DFT results

otherwise clean GaAs(110), strained by −1.5% in its plane, reaction H* + H* → H2(g) (recombinative desorption) at two bonded surface atoms (Ga-H and As-H), 1.31 nm² cell by transition-state theory on RPBE//r2SCAN+rVV10 (remark: r2SCAN+rVV10 missed its lab check on barriers; a higher saddle may lie on the way) -> lg(k/s⁻¹) at 400 °C 4.3, lg(k/s⁻¹) at 550 °C 5.9, lg(k/s⁻¹) at 700 °C 7.1
OH-functionalized Si(100)-(2×1) with one OH/H pair on each dimer, identically oriented throughout the row, reaction O-H* + Si2Cl6 → O-Si(SiCl3)Cl2* + HCl (first ligand exchange; SiCl3 = trichlorosilyl), slab area 1.18 nm² per cell by transition-state theory on rev-vdW-DF2//r2SCAN+rVV10 (remark: r2SCAN+rVV10 missed its lab check on barriers; a higher saddle may lie on the way; a lower path may exist) -> log_10 k(300 °C) for barrier crossing by the adsorbed reactant (k in s⁻¹) 8.2, log_10 k(400 °C) for barrier crossing by the adsorbed reactant (k in s⁻¹) 8.8
amorphous Ta2O5 with 4.7 OH per nm², reaction O-H* + O-Ta(NtBu)(NEt2)2* → (O)2Ta(NtBu)(NEt2)* + HNEt2 (later ligand exchange; following O-H* + Ta(NtBu)(NEt2)3 → O-Ta(NtBu)(NEt2)2* + HNEt2; the grafted Ta is bonded to one O of the surface), 1.27 nm² cell by transition-state theory on r2SCAN+rVV10 (remark: this method missed its lab check on barriers; may be largely strain; one patch of a glass that a learned potential made; other bonds change too; the starting surface has a lower form) -> lg(k/s⁻¹) at 100 °C 6.8, lg(k/s⁻¹) at 200 °C 8.0, lg(k/s⁻¹) at 300 °C 8.8, lg(k/s⁻¹) at 400 °C 9.4
amorphous HfO<sub>2</sub> with 6.7 OH groups per square nanometer, reaction O-H* + O-HfCl3* → (O)2HfCl2* + HCl (later ligand exchange; following O-H* + HfCl4 → O-HfCl3* + HCl; the grafted Hf is bonded to one O and one OH of the surface), periodic surface cell, 1.19 nm² by transition-state theory on r2SCAN+rVV10 (remark: this method missed its lab check on barriers; a higher saddle may lie on the way; may be largely strain; one patch of a glass that a learned potential made; the products lie above the transition state) -> lg(k/s⁻¹) at 100 °C 1.0, lg(k/s⁻¹) at 200 °C 3.3, lg(k/s⁻¹) at 300 °C 4.8, lg(k/s⁻¹) at 400 °C 5.9